DFT (r2SCAN) predicts that GaSb in F-43m (in tension along [211], other stresses relaxed) has a distance between the Ga-Sb neighbours that the load stretches most (at 12.5% tensile strain) of 2.860 Å, a distance between the Ga-Sb neighbours that the load stretches most (at 15% tensile strain) of 2.916 Å, a distance between the Ga-Sb neighbours that the load stretches most (at 17.5% tensile strain) of 2.982 Å, a distance between the Ga-Sb neighbours that the load stretches most (at 19.1% tensile strain) of 3.037 Å, a distance between the Ga-Sb neighbours that the load stretches most (at 20% tensile strain) of 3.073 Å and a distance between the Ga-Sb neighbours that the load stretches most (at 21.2% tensile strain) of 3.113 Å.
hybrid DFT (HSE06) gives a substitutional nitrogen impurity at the oxygen site next to a substitutional silicon impurity at the gallium site in ZnGaInO4 in P2/m (with its cations ordered, on the O site with 2 Ga + 2 Zn neighbours at a mean 2.03 Å, net spin 0 μB at charge +2 and 1 μB at charge +1, in a metastable form at charge +2) a transition level above valence band (+2/+1) of 0.07 eV and a transition level below conduction band (+2/+1) of 2.95 eV.
TASK on r2SCAN+rVV10 geometries gives the ZrN/o-ZrO2/ZrN stack in short circuit ((001)-oriented Pca2_1 film, Zr-terminated (111) electrodes) (8 cation planes thick, rock-salt ZrN strained to fit the film, abrupt single-domain model, polarization counted from cubic fluorite) (remark: not checked against measurements; the electrode is strained by up to 6.2%; a band edge is near the Fermi level in r2SCAN+rVV10, so carriers may spill into the film) an out-of-plane electric field in the film (negative if it opposes the polarization) of -4.8 MV/cm.
r2SCAN+rVV10 predicts that Ir(100) slab, initially bare, with S surface coverage of 0.9 atoms per square nanometre (1.18 nm² cell) (remark: this method missed its lab check on level shifts) has a work function of 5.64 eV and a change in work function from the unmodified surface of -0.09 eV.
DFT (PBEsol) predicts that a boron interstitial in diamond-cubic Ge in Fd-3m (charge -1) (remark: rough, as its electronic state depends on the k-points; the host's gap nearly or wholly closes in this functional; sensitive to a small gap between the defect's levels) has a stretching force constant between B and Ge (the nearest Ge) of 8.8 eV/Å², a stretching force constant between B and Ge (the 2nd nearest Ge) of 7.6 eV/Å² and a stretching force constant between B and Ge (the 3rd to 4th nearest Ge) of 4.9 eV/Å².
r2SCAN + harmonic transition-state theory predicts that F(i) migration in TiC in Fm-3m (at rest F takes a site of C and pushes that atom out, under 1 bar each of HF and H2, as if the solution stayed dilute and no compound formed) (remark: not checked against measurements; one saddle of the network is mostly a move of host atoms, with an assumed prefactor; a lower path may have been missed) has a log10 of the permeability in atoms/(m s) (100 °C) of -69.8, a log10 of the permeability in atoms/(m s) (400 °C) of -30.1 and a log10 of the permeability in atoms/(m s) (800 °C) of -11.6.
hybrid DFT (HSE06) predicts that a substitutional calcium impurity at the aluminum site in alpha-Al2O3 (charge +2, spin 3/2, about C3 symmetry, nucleus: O with 4 Al at 1.85 to 1.99 Å, 2.65 Å from the atom with the most spin, mean of 3 alike) (remark: the ground state is unsure) has a principal ¹⁷O hyperfine value (smallest in size) of 0.41 MHz, a principal ¹⁷O hyperfine value (middle in size) of 0.43 MHz, a principal ¹⁷O hyperfine value (largest in size) of -3.50 MHz and a core-polarization part of the isotropic ¹⁷O hyperfine coupling of 1.01 MHz.
DFT (r2SCAN) gives an O atom (bonded to 1 In and 2 Zn; 2.96 Å from the defect) at interstitial H (charge +1; as a hydroxyl; nearest metals Zn at 2.5 Å, Zn at 2.6 Å, Zn at 2.6 Å, In at 2.6 Å and In at 2.8 Å) in In-Zn-O in the amorphous phase (In:Zn at. ratio 1:1) (remark: such values missed their lab check; a learned potential made the glass) a quadrupole coupling C_Q of ¹⁷O of 4.25 MHz and a field-gradient asymmetry η of 0.49.
DD-PBE0 on HSE06 geometries gives a substitutional fluorine impurity at the oxygen site next to a hafnium vacancy in hafnon (HfSiO4) (charge 0, spin 1/2, about C1 symmetry, nucleus: O with 1 Si at 1.63 Å and 2 Hf at 2.11 to 2.28 Å, 2.82 Å from the atom with the most spin) (remark: this charge is never the stable one) an isotropic ¹⁷O hyperfine coupling a of -4.45 MHz, an axial ¹⁷O hyperfine coupling b (A∥ = a + 2b) of -3.98 MHz, a quadrupole coupling eQVzz/h of ¹⁷O of 3.06 MHz and a net spin on the atom (in its Voronoi cell) of 0.020 electrons.
r2SCAN+rVV10 with HSE06 band edges + a hydrogenic model with r2SCAN's band mass predicts that Zn on Bi's site in BiSbTe3 in P2/m (an ordered alloy) (remark: an unsure finite-size correction; spin-orbit coupling matters here, and is left out; this method missed its lab check) has a transition level above valence band (0/-1) of 0.00 eV and a transition level below conduction band (0/-1) of 0.60 eV.
HSE06 ΔSCF on r2SCAN geometries predicts that a Ga atom (with a share of the trapped electrons; neighbours O at 1.88, 1.92, 1.93 and 2.19 Å; nearest metal In at 2.85 Å; 1.76 Å from the defect) at an O vacancy holding one H (charge -1; as H on metal; the missing O was bonded to 1 In, 1 Ga and 1 Zn; nearest metals In at 1.7 Å, Ga at 1.8 Å, Ga at 2.7 Å, Ga at 3.1 Å and In at 3.7 Å) in amorphous phase of In-Ga-Zn-O with 3:2:1 cation stoichiometry (remark: not checked against measurements; a learned potential made the glass; metals trap two of the electrons, and in HSE06 such forms are almost never as stable as charge +1; includes a lasting rearrangement of the glass; without the cell's charged background, about 0.2 eV higher per unit of positive charge) has a core-level Ga 2p binding-energy shift (relative to its element's mean in the defect-free film) of -0.51 eV.
r2SCAN+rVV10//rev-vdW-DF2 predicts that the reaction Mo(PhEt)2* + O* → Mo(cyclo[C(CHCH3)CHCHCHCHCH])(PhEt)* + OH* on Mo(321) precovered with 7.8 O per nm² (1.67 nm² cell, PhEt: ethylbenzene) (remark: the same calculation in rev-vdW-DF2 missed its lab check on clean surfaces' barriers; a pose with a barely broken bond is lower; an adsorbate's ring lies on the surface, and has nearly left its metal; an adsorbed state may be short-lived; the layer rearranges into a higher form than its reference, and a lower one may exist; the barrier may be far too high, as the path may not begin at the reactant's lowest pose; only an estimate, as no saddle converged) has an activation barrier from the separately adsorbed reactants of 2.08 eV.
r2SCAN with HSE06 band edges gives a substitutional iridium impurity at the titanium site in rhombohedral TiBaO3 (remark: spin-orbit coupling matters here, and is left out; less sure for a partly filled d or f shell; a charge may not be stable; the host's gap is unsure) a transition level above valence band (0/-1) of 1.94 eV and a transition level below conduction band (0/-1) of 2.02 eV.
DFT (r2SCAN) gives a substitutional hafnium impurity at the yttrium site next to a substitutional silicon impurity at the yttrium site in C-type Y2O3 (charge 0, C1 symmetry, local vibrational mode: the highest of 3) a share of the mode's kinetic energy (on the defect's Si) of 0.40, a share of the mode's kinetic energy (on an O 1.70 Å from the defect's Si) of 0.34, a share of the mode's kinetic energy (on an O 1.71 Å from the defect's Si) of 0.15 and an angle of the motion from a ⟨110⟩ direction (for the defect's Si) of 11 degrees.
r2SCAN with half a core hole predicts that an O atom (neighbours Zn at 1.92 Å (which has 4 O), In at 2.05 Å (5 O), In at 2.12 Å (5 O); 2.5 Å from the defect) at an O vacancy (charge +2; the missing O was bonded to 3 In and 1 Zn; nearest metals In at 2.3 Å, In at 2.5 Å, In at 2.6 Å, In at 2.8 Å and Zn at 2.9 Å) in In-Zn-O in the amorphous phase (In:Zn at. ratio 2:1) (1 eV broadening, energy scale calibrated to ZnO's measured peak) (remark: such values missed their lab check; a learned potential made the glass; includes a lasting rearrangement of the glass) has a peak energy of the O K-edge absorption (5th of 5 peaks) of 545.4 eV.
r2SCAN+rVV10 gives the reaction O-H* + O-ZnEt* → (O)2Zn* + C2H6 (later ligand exchange; following O-H* + ZnEt2 → O-ZnEt* + C2H6; the grafted Zn is bonded to one O and two OH of the surface) on hydroxyl-covered β-Ga2O3(010) surface bearing 5.8 terminal and 5.8 bridging OH groups nm⁻² (1.37 nm² cell) a H-C distance at the transition state (a bond that the reaction forms) of 1.52 Å, a Zn-O distance at the transition state (a bond that the reaction forms) of 2.39 Å, a O-H distance at the transition state (a bond that the reaction breaks) of 1.16 Å, a Zn-C distance at the transition state (a bond that the reaction breaks) of 2.14 Å and a lower bound on the transition state's imaginary frequency of 890 cm-1.